r2SCAN predicts that monoclinic HgTi2Br4 (C2/m) has a heat of formation of -1.20 eV/atom. LDA gives hexagonal Cu3Pd (P63/mmc) a heat of formation of -0.09 eV/atom.